Simulation summary

* Zn3BeS4 (R3m), +2.4% strain along [1-100], no Poisson relaxation: DFT-PBEsol energy relative to the unstrained structure 4.311 meV/atom, tension-positive uniaxial stress 3.151 GPa
* BiCoS (Pmn21), (010)-plane biaxial strain: +1.5%: r²SCAN+SOC average volume per atom 18.6 Å3/atom
* Be2Si2As3P (C2): DFT-PBEsol average volume per atom 18.1 Å3/atom
* Sb4AlNAs4 (I-4), uniaxial strain ε = -1% along [110]: DFT (LDA) calculated energy gap 0.00 eV
* Ni3CoTa2 (R-3m): vdW-DF-C09 E_form -0.28 eV atom⁻¹
* In2Ba2O5 (C2/m): DFT (r2SCAN) E_form -2.25 eV atom⁻¹
* Bi3O4I (P4/mmm): DFT (LDA) E_form -1.43 eV atom⁻¹
* Co5MoTi4 (P4/mmm): MS-B86bl total magnetic moment per atom 0.48 μB/atom
* Cu2CaSiAs (I4mm): r²SCAN+rVV10 electronic density of states near the Fermi level (within about 0.2 eV) 0.200 states/eV per atom
* K2CdFCl3 (Immm): r²SCAN+D3(BJ) electron effective mass 0.48 m_0
* IrTi2Si2 (Immm): PET-OMat-S (machine-learned potential) B0 179 GPa
* MgTiGa2 (P4/mmm): DFT-PBEsol electronic density of states near the Fermi level (within about 0.2 eV) 0.371 states/eV per atom, mean magnitude of the group velocity on the Fermi surface 5.277 10⁵ m/s, polycrystalline shear modulus in the Voigt-Reuss-Hill approximation 66.24 GPa, VRH Young's modulus 160.5 GPa, elastic constant C11 174.0 GPa, elastic constant C12 35.42 GPa